Simulation summary

vdW-DF2 predicts that the 3R-CuGaO2(10-10) surface (4.3 Å thick layer) has a work function of 5.87 eV.

hybrid DFT (HSE06) predicts that ordered Hf0.5Ti0.5Se2 (Imma) has a calculated minimum direct band gap of 0.188 eV.